DFT results

| Compound | Symmetry | Method | Remark | Magnetic moment [μB/atom] |
|---|---|---|---|---|
| Pb2(SO4)F2 | C2/c | r2SCAN | - | 0.0 |
| elpasolite Rb2NaScF6 | - | r²SCAN0 | - | 0.0 |
| CdNi(CN)2 | P31m | r²SCAN+rVV10 | - | 0.0 |
| PCl5 | P6_3/mmc | r²SCAN+D4 | - | 0.0 |
| Eu2BrClF2 | P4/nmm | r2SCAN | the magnetic order is undecided | 0.0 |
| CrU(PO4)2 | Cm | r²SCAN+U | the magnetic order is undecided | 0.2 |
| GdThC2Br | Cm | r²SCAN+rVV10 | the magnetic order is undecided | 0.0 |
| CuNb2S4 | P3m1 | r²SCAN+rVV10 | - | 0.0 |
| Li2SrTa2O7 | Cmcm | r2SCAN | - | 0.0 |
| CaCuSb | P63/mmc | HSE06 | - | 0.0 |
| Li2ZrBr5Cl | Cc | r2SCAN | - | 0.0 |
| PbBiTh4N4 | P-3m1 | r²SCAN+rVV10 | - | 0.0 |